| Formula | System | Method | Remark | Molecular adsorption energy (negative if bound) [eV] |
|---|---|---|---|---|
| bare W(110) | MoOCl4 adsorbed on a full inhibitor layer of butylphosphonic acid (bound by BuPO3H2 → PC4H10O3* + ½ H2; 5.4 per nm²), 1.48 nm² cell | r²SCAN+rVV10 | not checked against measurements; the adsorbed precursor is ionized, so this holds only at about one per cell | -2.44 |
| amorphous Si3N4 with 4.3 NH2 and 4.3 NH per nm² | HfCl4 adsorbed on a full inhibitor layer of butyltrihydroxysilane (bound by Si(nBu)(OH)3 + NH2* → SiC4H11O3* + NH3; 3.4 per nm²), less one molecule per cell,, 1.16 nm² cell | rev-vdW-DF2//r²SCAN+rVV10 | not checked against measurements; one patch of a glass that a learned potential made; the reference layer relaxed to a lower form; the slab has a lower form | -1.47 |
| amorphous SiO2 surface with an OH density of 4.1 nm⁻² | HfCl4 adsorbed on a full inhibitor layer of butylphosphonic acid (bound by BuPO3H2 + OH* → PC4H10O3* + H2O; 3.4 per nm²), less one molecule per cell,, cell footprint 1.45 nm² | ωB97M-V//r²SCAN+rVV10 | not checked against measurements; one patch of a glass that a learned potential made; the slab has a lower form | -2.63 |
| bare TiN(100) | Mo(C6H6)2 adsorbed on a full inhibitor layer of butanethiol (bound by BuSH → C4H9S* + ½ H2; 5.6 per nm²), 1.78 nm² cell | rev-vdW-DF2//r²SCAN+rVV10 | not checked against measurements; a structure isn't fully relaxed; its electronic state is in doubt; the reference layer relaxed to a lower form | -0.31 |
| amorphous HfO2 surface with an OH density of 6.7 nm⁻² | tetrakis(ethylmethylamido)hafnium adsorbed on a full inhibitor layer of (dimethylamino)trimethylsilane (bound by SiMe3(NMe2) + H* → SiC3H9* + C2H7N; 2.5 per nm²), less one molecule per cell,, cell footprint 1.19 nm² | ωB97M-V//r²SCAN+rVV10 | not checked against measurements; crowded by its periodic images; one patch of a glass that a learned potential made | -1.40 |
| clean Mo(110) | Mo(CO)6 adsorbed, cell footprint 1.12 nm² | optB88-vdW//r²SCAN+rVV10 | not checked against measurements; the adsorbed molecule has a nearly broken bond | -4.51 |
| amorphous Al2O3 surface with an OH density of 7.2 nm⁻² | Mo(CO)6 adsorbed on a full inhibitor layer of benzotriazole (bound by benzotriazole + OH* → C6H4N3* + H2O; 3.6 per nm²), cell footprint 1.11 nm² | r²SCAN+rVV10 | not checked against measurements; one patch of a glass that a learned potential made; the slab has a lower form | -0.61 |
| hydroxylated monoclinic ZrO2(-111), with 4.5 bridging OH per nm² | bis(ethylcyclopentadienyl)ruthenium adsorbed on a full inhibitor layer of butanal (bound by butanal + H* → C4H9O*; 3.0 per nm²), less one molecule per cell,, 1.33 nm² cell | r²SCAN+rVV10 | not checked against measurements | -1.14 |
| amorphous Ta2O5 surface with an OH density of 4.7 nm⁻² | bis(ethylcyclopentadienyl)ruthenium adsorbed on a full inhibitor layer of (dimethylamino)trimethylsilane (bound by SiMe3(NMe2) + H* → SiC3H9* + C2H7N; 3.9 per nm²), cell footprint 1.27 nm² | ωB97M-V//r²SCAN+rVV10 | not checked against measurements; crowded by its periodic images; one patch of a glass that a learned potential made; the slab has a lower form | -0.92 |
| clean Ru(0001) | methoxo(methyl)bis(methylcyclopentadienyl)hafnium adsorbed on a full inhibitor layer of 3-hexyne (bound by hexyne → C6H9* + ½ H2; 3.2 per nm²), less one molecule per cell,, cell footprint 1.57 nm² | r²SCAN+rVV10 | not checked against measurements | -0.70 |
| clean Cu(111) | trimethoxy(phenyl)silane adsorbed, cell footprint 1.48 nm² | RPBE//r²SCAN+rVV10 | not checked against measurements | 1.74 |
| amorphous TiO2 with 4.1 OH per nm² | HfCl4 adsorbed on a full inhibitor layer of acetylacetone (enol) (bound by Hacac + OH* → C5H7O2* + H2O; 2.0 per nm²), less one molecule per cell,, 1.46 nm² cell | rev-vdW-DF2//r²SCAN+rVV10 | not checked against measurements; a better pose may have been missed; one patch of a glass that a learned potential made | -1.35 |